[r²SCAN] Pb2O3, (001)-oriented film, ~9 Å thick: ionization potential = 5.29 eV
[GGA-PBEsol] Mn3Ru2CoAs3 [Amm2] (remark: without LO-TO splitting): top optical phonon = 308 cm⁻¹